DFT results

| Formula | Space group | Functional | Result |
|---|---|---|---|
| ZrCuIn | P-62m | r2SCAN | partial DOS of Zr 4d states at EF per eV and Zr atom 0.78; partial DOS of Cu 3d states at EF per eV and Cu atom 0.11; partial DOS of In 5s states at EF per eV and In atom 0.010; partial DOS of In 5p states at EF per eV and In atom 0.15 |
| Rb3Tl2S4 | C2/c | r²SCAN+rVV10 | density of states at the Fermi energy including spin-orbit interaction 0.38 per eV per atom |